{"compound": "electron-attachment-induced fragmentation of vapor-phase ZnCl2(CO) into ZnCl(CO)⁻ and neutral Cl", "method": "CCSD(T)//ωB97X-D3(BJ)", "remark": "not checked against measurements", "thermochemical threshold at 0 K [eV]": 2.41}
{"compound": "gas-phase dissociative ionization e⁻ + GeCl(NMe2) → GeCl⁺ + NMe2 + 2 e⁻", "method": "r2SCAN-D4//ωB97X-D3(BJ)", "remark": "not checked against measurements", "thermochemical threshold at 0 K [eV]": 10.65}
{"compound": "gas-phase DEA reaction AcOH + e⁻ → OAc + H⁻", "system": "parent molecule: acetic acid", "method": "B2GP-PLYP-D3(BJ)//ωB97X-D3(BJ)", "remark": "not checked against measurements", "thermochemical threshold at 0 K [eV]": 4.01}
{"compound": "the gas-phase dissociative electron attachment e⁻ + SrF2 → SrF + F⁻", "method": "B2GP-PLYP-D3(BJ)//ωB97X-D3(BJ)", "remark": "not checked against measurements", "thermochemical threshold at 0 K [eV]": 2.47}
{"compound": "gas-phase dissociative electron attachment e⁻ + WO2Me2 → WO2Me⁻ + CH3", "method": "ωB97M-V//ωB97X-D3(BJ)", "remark": "not checked against measurements", "thermochemical threshold at 0 K [eV]": 1.56}
{"compound": "the gas-phase dissociative ionization e⁻ + CClBr → CBr + Cl⁺ + 2 e⁻", "method": "r2SCAN-D4//ωB97X-D3(BJ)", "thermochemical threshold at 0 K [eV]": 16.45}
{"compound": "gas-phase dissociative electron attachment e⁻ + InMe(OSiMe3) → In(OSiMe3)⁻ + CH3", "method": "B2GP-PLYP-D3(BJ)//ωB97X-D3(BJ)", "remark": "not checked against measurements", "thermochemical threshold at 0 K [eV]": 0.24}
{"compound": "the gas-phase dissociative ionization e⁻ + SeO2Cl → SeO2 + Cl⁺ + 2 e⁻", "method": "PBE0-D3(BJ)//ωB97X-D3(BJ)", "remark": "not checked against measurements", "thermochemical threshold at 0 K [eV]": 13.84}
{"compound": "electron-impact cracking of WOI2 gas to WI2⁺ + O + 2e⁻", "method": "CCSD(T)//ωB97X-D3(BJ)", "remark": "not checked against measurements; some of this molecule's thresholds have a large triples correction", "thermochemical threshold at 0 K [eV]": 15.30}
{"compound": "gas-phase dissociative ionization e⁻ + GeF4(NCMe) → GeF3(NCMe)⁺ + F + 2 e⁻", "system": "NCMe: acetonitrile", "method": "r2SCAN-D4//ωB97X-D3(BJ)", "remark": "not checked against measurements", "thermochemical threshold at 0 K [eV]": 11.97}
{"compound": "the gas-phase dissociative ionization e⁻ + HfCl3(NH3) → HfCl3 + NH3⁺ + 2 e⁻", "method": "B2GP-PLYP-D3(BJ)//ωB97X-D3(BJ)", "remark": "not checked against measurements", "thermochemical threshold at 0 K [eV]": 11.07}
{"compound": "gas-phase ion-pair formation e⁻ + HfCp2Cl → HfCp2⁺ + Cl⁻ + e⁻", "method": "r2SCAN-D4//ωB97X-D3(BJ)", "remark": "not checked against measurements", "thermochemical threshold at 0 K [eV]": 7.24}
{"compound": "electron-attachment-induced fragmentation of vapor-phase GeFI into GeF⁻ and neutral I", "method": "r2SCAN-D4//ωB97X-D3(BJ)", "remark": "not checked against measurements", "thermochemical threshold at 0 K [eV]": 1.84}
{"compound": "gas-phase DEA reaction TaO(OH)2 + e⁻ → Ta(OH)2 + O⁻", "method": "PBE0-D3(BJ)//ωB97X-D3(BJ)", "remark": "not checked against measurements; a ground state's spin is unsure", "thermochemical threshold at 0 K [eV]": 6.44}
{"compound": "electron-induced heterolytic cleavage MoCl2Br → MoCl2⁺ + Br⁻ in the gas phase", "method": "B2GP-PLYP-D3(BJ)//ωB97X-D3(BJ)", "remark": "not checked against measurements", "thermochemical threshold at 0 K [eV]": 8.75}
{"compound": "the gas-phase dissociative ionization e⁻ + CH3CF=CH2 → CH3CFCH + H⁺ + 2 e⁻", "system": "parent molecule: 2-fluoropropene", "method": "r2SCAN-D4//ωB97X-D3(BJ)", "thermochemical threshold at 0 K [eV]": 18.29}
{"compound": "electron-attachment-induced fragmentation of vapor-phase HfF3 into HfF2⁻ and neutral F", "method": "B2GP-PLYP-D3(BJ)//ωB97X-D3(BJ)", "remark": "not checked against measurements", "thermochemical threshold at 0 K [eV]": 5.86}
{"compound": "gas-phase ion-pair formation e⁻ + Si(OMe)2(OEt) → Si(OMe)2⁺ + OEt⁻ + e⁻", "method": "B2GP-PLYP-D3(BJ)//ωB97X-D3(BJ)", "remark": "not checked against measurements", "thermochemical threshold at 0 K [eV]": 9.66}
{"compound": "gas-phase dissociative electron attachment e⁻ + Si(O)HMe → SiHMe⁻ + O", "method": "PBE0-D3(BJ)//ωB97X-D3(BJ)", "remark": "not checked against measurements", "thermochemical threshold at 0 K [eV]": 5.51}
{"compound": "gas-phase dissociative ionization e⁻ + dmbd → CH3C(CH2)C(CH2)2⁺ + H + 2 e⁻", "system": "parent molecule: 2,3-dimethyl-1,3-butadiene", "method": "r2SCAN-D4//ωB97X-D3(BJ)", "thermochemical threshold at 0 K [eV]": 11.55}
{"compound": "electron-attachment-induced fragmentation of vapor-phase TaHCl into TaH⁻ and neutral Cl", "method": "r2SCAN-D4//ωB97X-D3(BJ)", "remark": "not checked against measurements; a ground state's spin is unsure", "thermochemical threshold at 0 K [eV]": 4.22}
{"compound": "the gas-phase dissociative ionization e⁻ + Me2O → OCH3⁺ (rearranged) + CH3 + 2 e⁻", "system": "parent molecule: dimethyl ether", "method": "r2SCAN-D4//ωB97X-D3(BJ)", "thermochemical threshold at 0 K [eV]": 10.58}
{"compound": "the gas-phase dissociative electron attachment e⁻ + IrCp(chd) → IrCp⁻ + chd", "system": "chd: 1,3-cyclohexadiene", "method": "PBE0-D3(BJ)//ωB97X-D3(BJ)", "remark": "not checked against measurements", "thermochemical threshold at 0 K [eV]": 3.80}
{"compound": "gas-phase dissociative electron attachment e⁻ + Si2H5(NiPr2) → SiH3SiH2N(CH(CH3)2)CHCH3 + CH3⁻", "system": "parent molecule: (diisopropylamino)disilane", "method": "PBE0-D3(BJ)//ωB97X-D3(BJ)", "remark": "not checked against measurements", "thermochemical threshold at 0 K [eV]": 3.32}